DFT results

r2SCAN with HSE06's shift predicts that amorphous Zr₀.₅Hf₀.₂₇La₀.₂₃O₁.₈₈₅ (remark: a learned potential made the glass) has a calculated Tauc gap of 5.27 eV and a refractive index at 633 nm of 2.124. r2SCAN with HSE06's shift gives amorphous Ge₀.₂₉As₀.₀₅Te₀.₄Se₀.₂₆ (remark: a learned potential made the glass; this method failed a lab check: Tauc gap, between like materials) a calculated Tauc gap of 0.744 eV. r2SCAN with HSE06's shift gives amorphous Sb₀.₄₄Te₀.₁₇S₀.₃₉ (remark: a learned potential made the glass; this method failed a lab check: Tauc gap, between like materials) a calculated Tauc gap of 0.933 eV. r2SCAN with HSE06's shift predicts that amorphous Ge₀.₃₂Se₀.₆₃S₀.₀₅ (remark: a learned potential made the glass; this method failed a lab check: Tauc gap, between like materials) has a calculated Tauc gap of 1.45 eV. r2SCAN with HSE06's shift gives amorphous Ti₀.₉Zn₀.₁O₁.₉ (remark: a learned potential made the glass) a calculated Tauc gap of 4.06 eV and a refractive index at 633 nm of 2.418. r2SCAN with HSE06's shift predicts that amorphous Ga₀.₅Si₀.₃Ge₀.₂O₁.₇₅ (remark: a learned potential made the glass) has a calculated Tauc gap of 4.30 eV and a refractive index at 633 nm of 1.694. r2SCAN with HSE06's shift predicts that amorphous B₀.₄₈Zn₀.₂₇Al₀.₂₅O₁.₃₆₅ (remark: a learned potential made the glass) has a calculated Tauc gap of 5.07 eV and a refractive index at 633 nm of 1.640. r2SCAN with HSE06's shift gives amorphous As50Sn7Te43 (remark: a learned potential made the glass; this method failed a lab check: Tauc gap, between like materials) a calculated Tauc gap of 0.568 eV. r2SCAN with HSE06's shift predicts that amorphous Si₀.₇₃Ba₀.₁₅K₀.₁₂O₁.₆₇ (remark: a learned potential made the glass) has a calculated Tauc gap of 6.24 eV and a refractive index at 633 nm of 1.543. r2SCAN with HSE06's shift predicts that amorphous SiBOxNy (Si:B = 64:36, O:N = 74:26) (remark: a learned potential made the glass) has a calculated Tauc gap of 5.84 eV and a refractive index at 633 nm of 1.574. r2SCAN with HSE06's shift gives amorphous Si54Al46 oxynitride with 45% N (remark: a learned potential made the glass) a calculated Tauc gap of 5.00 eV and a refractive index at 633 nm of 1.816. r2SCAN with HSE06's shift predicts that amorphous Si59Al35Zn6 oxide (remark: a learned potential made the glass) has a calculated Tauc gap of 5.77 eV and a refractive index at 633 nm of 1.560. r2SCAN with HSE06's shift predicts that amorphous Si₀.₅₂B₀.₂₄Zn₀.₂₄O₁.₆₄ (remark: a learned potential made the glass) has a calculated Tauc gap of 5.30 eV and a refractive index at 633 nm of 1.528. r2SCAN with HSE06's shift gives amorphous SiOxNy (O:N = 68:32) (remark: a learned potential made the glass) a calculated Tauc gap of 5.46 eV and a refractive index at 633 nm of 1.664. r2SCAN with HSE06's shift gives amorphous Zr₀.₄₉Ti₀.₄₆Al₀.₀₅O₁.₉₇₅ (remark: a learned potential made the glass) a calculated Tauc gap of 4.19 eV and a refractive index at 633 nm of 2.269. r2SCAN with HSE06's shift predicts that amorphous Ta₀.₃₈Si₀.₃Zr₀.₂₂Y₀.₁O₂.₁₄ (remark: a learned potential made the glass) has a calculated Tauc gap of 5.08 eV and a refractive index at 633 nm of 1.936. r2SCAN with HSE06's shift gives amorphous Zr₀.₅₁Bi₀.₃₅La₀.₁₄O₁.₇₅₅ (remark: a learned potential made the glass) a calculated Tauc gap of 3.70 eV and a refractive index at 633 nm of 2.250. r2SCAN with HSE06's shift predicts that amorphous SiBOxNy (Si:B = 54:46, O:N = 50:50) (remark: a learned potential made the glass) has a calculated Tauc gap of 5.20 eV and a refractive index at 633 nm of 1.715. r2SCAN with HSE06's shift predicts that amorphous SiAlYOxNy (Si:Al:Y = 50:25:25, O:N = 85:15) (remark: a learned potential made the glass) has a calculated Tauc gap of 5.68 eV and a refractive index at 633 nm of 1.735. r2SCAN with HSE06's shift predicts that amorphous Si₀.₇B₀.₃O₁.₈₅ (remark: a learned potential made the glass) has a calculated Tauc gap of 8.36 eV and a refractive index at 633 nm of 1.463. r2SCAN with HSE06's shift gives amorphous Ge25Si20In11Se44 (remark: a learned potential made the glass; this method failed a lab check: Tauc gap, between like materials) a calculated Tauc gap of 0.813 eV. r2SCAN with HSE06's shift gives amorphous SiAlOxNy (Si:Al = 70:30, O:N = 74:26) (remark: a learned potential made the glass) a calculated Tauc gap of 5.65 eV and a refractive index at 633 nm of 1.675. r2SCAN with HSE06's shift gives amorphous Sn15Se85 (remark: a learned potential made the glass; this method failed a lab check: Tauc gap, between like materials) a calculated Tauc gap of 1.41 eV. r2SCAN with HSE06's shift predicts that amorphous SiOxNy (O:N = 48:52) (remark: a learned potential made the glass) has a calculated Tauc gap of 5.01 eV and a refractive index at 633 nm of 1.784. r2SCAN with HSE06's shift predicts that amorphous Ag₀.₁Ge₀.₁₃Sb₀.₂₁Se₀.₅₆ (remark: a learned potential made the glass; this method failed a lab check: Tauc gap, between like materials) has a calculated Tauc gap of 1.31 eV. r2SCAN with HSE06's shift predicts that amorphous La₀.₉₄Ti₀.₀₆O₁.₅₃ (remark: a learned potential made the glass) has a calculated Tauc gap of 4.83 eV and a refractive index at 633 nm of 2.085. r2SCAN with HSE06's shift gives amorphous Ge₀.₂₄Sb₀.₄₆Se₀.₃ (remark: a learned potential made the glass; this method failed a lab check: Tauc gap, between like materials) a calculated Tauc gap of 0.455 eV. r2SCAN with HSE06's shift predicts that amorphous Si₀.₇₆Zr₀.₂₄O₂ (remark: a learned potential made the glass) has a calculated Tauc gap of 5.95 eV and a refractive index at 633 nm of 1.616. r2SCAN with HSE06's shift gives amorphous Ge40S36Se24 (remark: a learned potential made the glass; this method failed a lab check: Tauc gap, between like materials) a calculated Tauc gap of 1.35 eV. r2SCAN with HSE06's shift predicts that amorphous Hf53Pb24Zn23 oxide (remark: a learned potential made the glass) has a calculated Tauc gap of 3.53 eV and a refractive index at 633 nm of 2.173. r2SCAN with HSE06's shift predicts that amorphous Zr₀.₅₉Nb₀.₂₃Ta₀.₁₈O₂.₂₀₅ (remark: a learned potential made the glass) has a calculated Tauc gap of 4.45 eV and a refractive index at 633 nm of 2.194. r2SCAN with HSE06's shift gives amorphous Ge₀.₂₉As₀.₂₂Te₀.₄₉ (remark: a learned potential made the glass; this method failed a lab check: Tauc gap, between like materials) a calculated Tauc gap of 0.540 eV.